Simulation summary

Compound & Symmetry & Functional & Result \\
\hline
Sr$_2$Al$_6$O$_{11}$ & Pnnm, orthorhombic & r²SCAN & axial strain ε$_a$ (%) at a volume strain of 1% 0.26; Δb/b (%) per 1% ΔV/V 0.48; per cent change in c-axis length for a unit-cell volume change of 1 per cent 0.26 \\
ScSn$_2$ & I4$_1$/amd, tetragonal & r²SCAN & axial strain ε$_a$ (%) at a volume strain of 1% 0.25; per cent change in c-axis length for a unit-cell volume change of 1 per cent 0.50 \\
CeCuGe & P63/mmc & r²SCAN & axial strain ε$_a$ (%) at a volume strain of 1% 0.27; per cent change in c-axis length for a unit-cell volume change of 1 per cent 0.46 \\
Zr$_2$Pt$_2$GaBi & I-42d, tetragonal & r²SCAN & axial strain ε$_a$ (%) at a volume strain of 1% 0.33; per cent change in c-axis length for a unit-cell volume change of 1 per cent 0.34 \\
Ca$_6$GaN$_5$ & P6$_3$/mcm, hexagonal & r²SCAN & axial strain ε$_a$ (%) at a volume strain of 1% 0.32; per cent change in c-axis length for a unit-cell volume change of 1 per cent 0.35 \\
ScCuGe & P-62m & r²SCAN & axial strain ε$_a$ (%) at a volume strain of 1% 0.37; per cent change in c-axis length for a unit-cell volume change of 1 per cent 0.27 \\
Ba$_4$HfTi$_3$O$_{12}$ & I4mm, tetragonal & r²SCAN & axial strain ε$_a$ (%) at a volume strain of 1% 0.25; per cent change in c-axis length for a unit-cell volume change of 1 per cent 0.50 \\
6H-perovskite Ba$_3$LuRu$_2$O$_9$ & - & r²SCAN & axial strain ε$_a$ (%) at a volume strain of 1% 0.35; per cent change in c-axis length for a unit-cell volume change of 1 per cent 0.29 \\